the intermediate in the aqueous oxidation of the Si-Si bond of SiH2-SiH2 in the ring SiH2(SiH2)5 (a cluster model of amorphous silicon) by H2O2, 3 further explicit waters, etchant at 1 mol/L, multistep oxidation; at this point: adduct
functional: ωB97M-V/SMD//B3LYP-D4
WBI of the Si–Si bond to the leaving group: 0.93
intrinsic atomic orbital (IAO) charge on the Si center: 0.46 e
IAO partial charge of the leaving silicon atom: 0.15 e
WBI(Si–O, new bond): 0.31

third intermediate in the aqueous oxidation of the Si-Si bond of Si(SiH3)F2-SiH3 (a cluster model of silicon) by HO2⁻, 1 further explicit water, etchant at 1 mol/L, multistep oxidation; at this point: adduct
functional: ωB97M-V/SMD//B3LYP-D4
WBI of the Si–Si bond to the leaving group: 0.88
intrinsic atomic orbital (IAO) charge on the Si center: 1.19 e
IAO partial charge of the leaving silicon atom: 0.30 e
WBI(Si–O, new bond): 0.51

first transition state in the aqueous cleavage of the Si-Si bond of SiH(OH)2-SiH3 (a cluster model of silicon) by HF2⁻ with NH4⁺, 3 further explicit waters, etchant at 1 mol/L, its parts already together, associative path; at this point: Si-F forms
functional: ωB97M-V/SMD//B3LYP-D4
WBI of the Si–Si bond to the leaving group: 0.93
intrinsic atomic orbital (IAO) charge on the Si center: 1.21 e
IAO partial charge of the leaving silicon atom: 0.33 e
Wiberg index of the developing Si···F bond: 0.19

second transition state in the aqueous oxidation of the Si-Si bond of SiF3-SiH3 (a cluster model of silicon) by H2O2 with NH3, 3 further explicit waters, etchant at 1 mol/L, its parts already together, multistep oxidation; at this point: H transfer
functional: ωB97M-V/SMD//B3LYP-D4
WBI of the Si–Si bond to the leaving group: 0.88
intrinsic atomic orbital (IAO) charge on the Si center: 1.65 e
IAO partial charge of the leaving silicon atom: 0.29 e

first intermediate in the aqueous cleavage of the Si-Si bond of Si(OH)3-SiH2F (a cluster model of silicon) by HF, 3 further explicit waters, etchant at 1 mol/L, associative path; at this point: adduct
functional: ωB97M-V/SMD//B3LYP-D4
WBI of the Si–Si bond to the leaving group: 0.85
intrinsic atomic orbital (IAO) charge on the Si center: 1.54 e
IAO partial charge of the leaving silicon atom: 0.78 e
WBI(Si–F, new bond): 0.43

intermediate of ClO⁻-mediated oxidation of the Si–Si bond of Si(SiH₃)₃–SiH₃, a cluster model of silicon, in water, 3 further explicit waters, etchant at 1 mol/L, multistep oxidation; at this point: with the bond whole
functional: ωB97M-V/SMD//B3LYP-D4
WBI of the Si–Si bond to the leaving group: 0.95
intrinsic atomic orbital (IAO) charge on the Si center: -0.20 e
IAO partial charge of the leaving silicon atom: 0.52 e

the second transition state in the aqueous oxidation of the Si-Si bond of Si(OH)F-Si on an edge of a ten-atom cage cut from silicon and capped with H, as on a (100) face (a cluster model of silicon) by H2O2 with F⁻, 3 further explicit waters, etchant at 1 mol/L, its parts already together, multistep oxidation; at this point: Si-O forms, Si-Si breaks, O-O breaks and 3 H transfers
functional: ωB97M-V/SMD//B3LYP-D4
WBI of the Si–Si bond to the leaving group: 0.63
intrinsic atomic orbital (IAO) charge on the Si center: 1.31 e
IAO partial charge of the leaving silicon atom: -0.07 e

TS2 for the aqueous ClO⁻ oxidation of the Si-Si bond in the SiF₃-SiH₃ silicon cluster, 3 further explicit waters, etchant at 1 mol/L, multistep oxidation; at this point: 2 Si-O bonds form, Si-Si breaks, O-Cl breaks and 2 H transfers
functional: ωB97M-V/SMD//B3LYP-D4
WBI of the Si–Si bond to the leaving group: 0.78
intrinsic atomic orbital (IAO) charge on the Si center: 1.65 e
IAO partial charge of the leaving silicon atom: 0.22 e
Wiberg index of the developing Si···O bond: 0.31

first transition state in the aqueous oxidation of the Si-Si bond of SiH(OH)2-SiH3 (a cluster model of silicon) by H2O2 with HCl, 3 further explicit waters, etchant at 1 mol/L, its parts already together, multistep oxidation; at this point: Si-O forms and 2 H transfers
functional: ωB97M-V/SMD//B3LYP-D4
WBI of the Si–Si bond to the leaving group: 0.94
intrinsic atomic orbital (IAO) charge on the Si center: 1.16 e
IAO partial charge of the leaving silicon atom: 0.35 e
Wiberg index of the developing Si···O bond: 0.41

intermediate in the aqueous oxidation of the Si-Si bond of SiHF-Si on an edge of a ten-atom cage cut from silicon and capped with H, as on a (100) face (a cluster model of silicon) by ClO⁻, 3 further explicit waters, etchant at 1 mol/L, multistep oxidation; at this point: adduct
functional: ωB97M-V/SMD//B3LYP-D4
WBI of the Si–Si bond to the leaving group: 0.90
intrinsic atomic orbital (IAO) charge on the Si center: 0.78 e
IAO partial charge of the leaving silicon atom: -0.01 e
WBI(Si–O, new bond): 0.44

TS2 of the HF₂⁻-mediated Si-Si bond cleavage in water for the silicon model cluster Si(SiH₃)(OH)₂-SiH₃, no further explicit waters, etchant at 1 mol/L, associative path; at this point: Si-Si breaks and 2 H transfers
functional: ωB97M-V/SMD//B3LYP-D4
WBI of the Si–Si bond to the leaving group: 0.12
intrinsic atomic orbital (IAO) charge on the Si center: 1.56 e
IAO partial charge of the leaving silicon atom: -0.29 e

the first transition state in the aqueous cleavage of the Si-Si bond of Si(NH2)3-SiH3 (a cluster model of silicon-rich nitride) by HF2⁻, 3 further explicit waters, etchant at 1 mol/L, associative path; at this point: Si-F forms
functional: ωB97M-V/SMD//B3LYP-D4
WBI of the Si–Si bond to the leaving group: 0.92
intrinsic atomic orbital (IAO) charge on the Si center: 1.36 e
IAO partial charge of the leaving silicon atom: 0.35 e
Wiberg index of the developing Si···F bond: 0.15